DFT results

Compound; Symmetry; System; Functional; Result
cubic ordered In₀.₂₅Al₀.₇₅As; #215; Er_Al, chemically ordered alloy; r2SCAN; Bader charge of the Er atom in charge state 0 1.73 e
tetragonal ordered Mg₀.₅Zn₀.₅Se; #115; Er_Zn, chemically ordered alloy; r2SCAN+rVV10; Bader charge of the Er atom in charge state +1 1.87 e
tetragonal ordered Ga₀.₅Al₀.₅Sb; #115; Er_Ga, chemically ordered alloy; r2SCAN+rVV10; Bader charge of the Er atom in charge state 0 1.61 e